Simulation summary

Task: estimate the PBEsol on HSE06 geometries result for Nb on Zr's site next to Y on Zr's site in monoclinic ZrO2 (P21/c) (charge +1, spin 1/2, about C1 symmetry, nucleus: Zr with 7 O at 2.03 to 2.34 Å, 2.17 Å from the atom with the most spin) (remark: the isotropic part lacks core polarization).
Answer: axial hyperfine parameter b of ⁹¹Zr (defined by A∥ = a + 2b) 0.32 MHz

Q: What does DD-PBE0 on HSE06 geometries give for the La-Sr pair (LaZr–SrHf) in ordered Hf0.5Zr0.5O2 (Pc) (polar orthorhombic phase, Hf and Zr in alternate (001) planes, charge 0, spin 1/2, about C1 symmetry, nucleus: Zr with 7 O at 2.11 to 2.19 Å, 2.14 Å from the atom with the most spin) (remark: the defect's images may have set the spin's place; the isotropic part lacks core polarization)?
A: The axial hyperfine parameter b of ⁹¹Zr (defined by A∥ = a + 2b) is 0.28 MHz.

Q: What does r2SCAN on HSE06 geometries give for the Si-Zr pair (SiAl–ZrAl) in wurtzite AlN (charge 0, spin 1, about C1 symmetry, nucleus: Zr with 5 N at 2.12 to 2.67 Å, part of the defect and with the most spin) (remark: hardly checked against measurements for such a metal; the orbital term is left out, and may be large; the isotropic part lacks core polarization; in a test radical the isotropic part was over 25% off the all-electron value)?
A: The axial hyperfine parameter b of ⁹¹Zr (defined by A∥ = a + 2b) is -5.49 MHz.

Q: What does PBEsol on HSE06 geometries give for the F-Zr pair (FO–ZrLa) in hexagonal La2O3 (charge -1, spin 1/2, on the O site with 6 La at a mean 2.73 Å, about C1 symmetry, nucleus: Zr with 5 O at 2.05 to 2.20 Å, part of the defect, 4.22 Å from the atom with the most spin) (remark: the cell is far too small for this state; the isotropic part lacks core polarization)?
A: The axial hyperfine parameter b of ⁹¹Zr (defined by A∥ = a + 2b) is -1.27 MHz.

Task: estimate the r2SCAN on HSE06 geometries result for the La-Zr pair (LaHf–ZrHf) in monoclinic HfO2 (charge +1, spin 1, about C1 symmetry, nucleus: Zr with 7 O at 2.05 to 2.20 Å, part of the defect, 2.05 Å from the atom with the most spin) (remark: the isotropic part lacks core polarization; in a test radical the isotropic part was over 25% off the all-electron value).
Answer: axial hyperfine parameter b of ⁹¹Zr (defined by A∥ = a + 2b) -0.28 MHz

Task: estimate the HSE06 hybrid DFT result for the C-Zr pair (CO–ZrSi) in alpha-quartz SiO2 (P3221) (charge +1, spin 1/2, about C1 symmetry, nucleus: Zr with 5 O at 1.89 to 2.58 Å and 1 C at 2.13 Å, part of the defect, 2.13 Å from the atom with the most spin) (remark: a lower, rearranged state exists; the isotropic part lacks core polarization).
Answer: axial hyperfine parameter b of ⁹¹Zr (defined by A∥ = a + 2b) -5.11 MHz

Q: What does DD-PBE0 on HSE06 geometries give for the Zr-F pair (Zr_In–F_i) in c-In2O3 (charge +1, spin 1/2, on the In site with 6 O at a mean 2.19 Å, about C1 symmetry, nucleus: Zr with 6 O at 2.08 to 2.19 Å and 1 F at 2.09 Å, part of the defect, 2.14 Å from the atom with the most spin) (remark: a lower, rearranged state exists; the isotropic part lacks core polarization)?
A: The axial hyperfine parameter b of ⁹¹Zr (defined by A∥ = a + 2b) is -0.41 MHz.